DFT results

formula & space group & theory & remark & energy relative to the Pca21 structure [meV/atom] \\
\hline
HfO2 & P42/nmc & PBE & doubtful: it includes the strain energy of another functional's geometry & 27.78 \\